First-principles data

## (0001)-oriented α-Al2O3 with a hydroxylated surface (15.3 bridging OH sites/nm²), band of the Si-O stretch of O bonded to two Al and Si (one mode per cell) at the reacting site after the step O-H* + O-SiMe2(NMe2)* → (O)2SiMe2* + HNMe2 (earlier: SiMe2(NMe2)2 binds at O-H and loses NMe2 as HNMe2), computational cell 1.4 nm² in area
r2SCAN+rVV10 results
remark: not checked against measurements; the product may have lower forms
IR intensity per cell from the dynamic dipole normal to the surface: 140 km/mol

## (101)-oriented alpha-cristobalite SiO2 with 4.9 Q3 Si-OH surface sites per nm², band of the rock of NH2 bonded to N (mixed with the bend of NH bonded to Mo and N; one mode per cell) at the reacting site after the step O-MoCl4* + N2H4 → O-MoCl3(NHNH2)* + HCl (earlier: MoCl5 binds at O-H and loses Cl as HCl), computational cell 1.6 nm² in area
GGA-PBEsol results
remark: not checked against measurements; the product may have lower forms
IR intensity per cell from the dynamic dipole normal to the surface: 0.6 km/mol

## amorphous InGaZnO4 surface with 6.9 OH groups per nm², band of the torsion of CH3 bonded to C (mixed with the skeletal bend at N bonded to two C and Si; one mode per cell) at the reacting site before the step O-SiH2(NEt2)* + H2O → O-SiH2(OH)* + HNEt2 (earlier: SiH2(NEt2)2 binds at O-H and loses NEt2 as HNEt2), computational cell 1.2 nm² in area
rev-vdW-DF2 results
remark: not checked against measurements; one small patch, and a learned potential made the glass
IR intensity per cell from the dynamic dipole normal to the surface: 1.8 km/mol

## NH2/NH-terminated β-Si3N4(0001) (6.0 NH2 nm⁻², 6.0 NH nm⁻²), band of the rock of NH2 bonded to two Si (one mode per cell) at the reacting site after the step N-MoF5* + NH3 → N-MoF4(NH2)* + HF (earlier: MoF6 binds at N-H and loses F as HF; one surface proton had also moved), computational cell 1.5 nm² in area
GGA-PBEsol results
remark: not checked against measurements; the product may have lower forms; less sure, as it couples to atoms that were held
IR intensity per cell from the dynamic dipole normal to the surface: 5.6 km/mol